r²SCAN gives HfNi4Ga3 (P4/mmm, #123) a quadrupole coupling size (Ni) of 3.41 MHz and a highest NQR line (Ni) of 1.81 MHz. r²SCAN+U gives KMnF3 (Pnma, #62) a quadrupole coupling size (Mn) of 1.37 MHz and a highest NQR line (Mn) of 0.375 MHz.